DFT results

Calculations on monoclinic YSc2Al2N5 [C2/m] with PBEsol yield a mass per unit volume of 4.672 g/cm3, a mean nearest-neighbour (NN) spacing of 2.128 Å, a unit-cell parameter a of 10.28 Å, a unit cell dimension b of 3.090 Å, a unit cell dimension c of 7.667 Å and a β (conventional cell) of 117.9 °.
With PBEsol, we obtain for a Ga-for-Si substitution (Ga_{Si}) in trigonal CaAl2Si2 [P-3m1] (25% Ga substitution) a density of states N(E) averaged over approximately EF ± 0.4 eV of 0.227 states/eV per atom.
Calculations on the (11-20) surface of Au2InSnBi2 [R3m] (7.1 Å film) with PBE yield an E_vac − EF of 4.09 eV.
Calculations on Pt substituting for Ag in AgTa2Sb3 [P-4m2] (1 in 4) with PBE (remark: doubtful: it includes the strain energy of another functional's geometry) yield a substitution energy E_sub of -1.17 eV.
Calculations on a neutral Se-on-S antisite defect (Se_{S}) (next to 3 In) in trigonal InGaSSe [P3m1] (supercell size: 32 atoms) with PBE+D3(BJ) yield an average outward relaxation of the first-neighbor shell around the defect of 0.025 Å and a largest displacement of a host atom of 0.030 Å.
Calculations on a 2D sheet of CdMnBr2Cl2 with PBE yield an E_vac − E_CBM of 4.24 eV.
With PBEsol0, we obtain for a neutral vacant Ge site (Va_{Ge}) in phenacite-type Ge3N4 (supercell size: 28 atoms) (remark: doubtful) a computed largest energy gap near the Fermi level of 1.988 eV.
Calculations on cubic Si2C (0 0 1) [Fd-3m] (film 4.0 angstroms in thickness) with PBEsol (remark: doubtful) yield a density of states N(E) averaged over approximately EF ± 0.2 eV of 0.320 states/eV per atom.